First-principles data

Calculations on the recoil ejection of Br from the surface of initially bare Al(111), then modified (added Br: 4.8 per nm²) (kick along the outward normal to the Br atom, which has 1 Br-Al bond to the surface and is outermost, 0.83 nm² cell at 0 K, one trajectory after a recoil of 3.912 eV, the departing fragment being the kicked atoms with any ligands that hung on them, less any that have broken away) with r²SCAN molecular dynamics yield a restoring force on the departing fragment at 194 fs of 0.69 eV/Å and a restoring force on the departing fragment at 271.92 fs of 0.39 eV/Å.
Calculations on the recoil ejection of Si(OH) from the surface of α-quartz SiO2(10-10) with 7.6 vicinal silanols per nm² (26.13 eV recoil of Si(OH) as a whole along the outward surface normal, 3 Si-O bonds to the surface, Si 1.35 Å below the highest atom, 1.31 nm² cell, 0 K, single trajectory, departing fragment = kicked atoms plus any ligands still attached, minus any atoms that broke away) with r²SCAN molecular dynamics yield a restoring force on the departing fragment at 5.13 fs of 8.81 eV/Å, a restoring force on the departing fragment at 10.42 fs of 10.73 eV/Å, a restoring force on the departing fragment at 17.06 fs of 7.83 eV/Å, a restoring force on the departing fragment at 23.34 fs of 6.51 eV/Å, a restoring force on the departing fragment at 32.02 fs of 6.15 eV/Å and a restoring force on the departing fragment at 42.38 fs of 6.12 eV/Å.